DFT results

Task: estimate the r²SCAN result for ferroelectric LiNbO3 ((11-20) plane strained biaxially by +0.5%).
Answer: lowest optical phonon at the zone centre (negative if imaginary) 154.3 cm⁻¹

Q: What does HISS+SOC give for ZrAu2Ga in Fm-3m (remark: doubtful)?
A: The mean Fermi velocity is 9.091 10⁵ m/s.

Q: What does r2SCANh give for AsB5N2P2 in Imm2, No. 44?
A: The computed band gap is 1.66 eV.

Q: What does r²SCAN give for Al2B3N5 in Imm2, No. 44 ((001) plane strained biaxially by -2%)?
A: The energy relative to the unstrained cell is 11.27 meV/atom and the mean in-plane stress, positive in tension is -11.85 GPa.

Q: What does PET-OMat-S (machine-learned potential) give for CuPd2Sc in P4/mmm, No. 123?
A: The lowest optical phonon at the zone centre (negative if imaginary) is 135.3 cm⁻¹.

Task: estimate the r²SCAN result for MoPt3 in Pmmn, No. 59 ((100) plane strained biaxially by -1.6%) (remark: without LO-TO splitting).
Answer: highest zone-center phonon 205 cm-1

Task: estimate the r²SCAN result for Al3As4B3Sb2 in P3m1, No. 156.
Answer: lowest optical phonon at the zone centre (negative if imaginary) 43.82 cm⁻¹

Q: What does PBEsol give for F6HgPd in R-3, No. 148?
A: The elastic constant C33 is 52.77 GPa, the elastic constant C44 is 21.45 GPa, the Poisson's ratio (Hill average) is 0.313, the longitudinal speed of sound in a polycrystal is 2.595 km/s, the transverse speed of sound in a polycrystal is 1.353 km/s and the elastic Debye temperature is 186.8 K.